Simulation summary

Mg_In near the a-HfO2/a-In3GaZn2O8 interface, 3.2 Å deep in a-In3GaZn2O8, measured from interface 1; r2SCAN (remark: one site in one model; one charge is only metastable; the glass itself may hold the carrier; the same calculation in HSE06 missed its lab check); (0/-1) charge transition level above the VBM of amorphous In3GaZn2O8: -0.07 eV
interstitial hydrogen near the interface between amorphous Al2O3 and the underlying amorphous In3GaZn2O8, d = 0.2 Å from interface 2 into a-Al2O3, bonding: 1 O (q = +1), 1 Ga (q = -1); HISS (remark: one site in one model; one charge is only metastable; the same calculation in HSE06 missed its lab check); (+1/-1) charge transition level above the VBM of amorphous In3GaZn2O8: 4.04 eV